According to HSE06+BSE, Ca3MgW4O16 in C2, #5 has a binding energy of the lowest zero-momentum exciton of 1.403 eV, an energy of the first bright exciton of 3.589 eV and an index of refraction n at a wavelength of 589 nm accounting for electron-hole attraction of 2.127.